Within r²SCAN, Nb<sub>4</sub>O<sub>11</sub>Sr (P6<sub>3</sub>22, hexagonal) is found to have a n (E ⊥ c) of 2.332 and a refractive index for light polarized along the c axis of 2.404.